First-principles data

As measured, In0.5Al0.5N (alloy, wurtzite, P63mc) has an optical gap of 2.56 eV (film, sputtered on sapphire, degenerate n-type 10^20-10^21 cm-3, Burstein-Moss shifted). When triclinic ordered In0.5Al0.5N (P1) is calculated with HSE, the computed VBM–CBM gap is 2.5 eV. We ran r²SCAN on KSr4P2I3 (P-3m1) and found that its computed VBM–CBM gap is 2.1 eV. We ran DD-RSH-CAM with spin-orbit coupling on orthorhombic Sn2NaI5 (Cmcm) and found that its computed VBM–CBM gap is 2.1 eV. When rhombohedral CaSnB2O6 (R-3) is calculated with r²SCAN, the computed VBM–CBM gap is 4.7 eV. When NaCu3Zn2Sn2Se8 (P-4) is calculated with HSE, the computed VBM–CBM gap is 1.1 eV. When orthorhombic Sc4C3 (Cmmm) is calculated with r2SCAN+rVV10, the computed VBM–CBM gap is 0.0 eV. When Pr2Hf2O7 (Fd-3m) is calculated with HSE (remark: 4f levels left out), the computed VBM–CBM gap is 5.7 eV. When triclinic Ca12Te4O25 (P1) is calculated with HSE, the computed VBM–CBM gap is 4.6 eV. We ran HSE on tetragonal PtPb8O8 (P-4m2) and found that its computed VBM–CBM gap is 1.3 eV. When monoclinic Sn11RhMg5TlO30 (Cm) is calculated with HSE, the computed VBM–CBM gap is 1.9 eV. When tetragonal BeZnO2 (I-42d) is calculated with G0W0 with spin-orbit coupling, the computed VBM–CBM gap is 5.5 eV. We ran HSE on Cs2CaF4 (I4/mmm) and found that its computed VBM–CBM gap is 8.2 eV. We ran HSE on tetragonal AlGaCuAgTe4 (I-4) and found that its computed VBM–CBM gap is 1.5 eV. When rhombohedral ReRbF6 (R-3) is calculated with HSE, the computed VBM–CBM gap is 2.0 eV. We ran r²SCAN on BaMg2N2 (P-3m1) and found that its computed VBM–CBM gap is 1.4 eV. We ran HSE on Mg3(BO3)2 (Pnnm) and found that its computed VBM–CBM gap is 7.4 eV.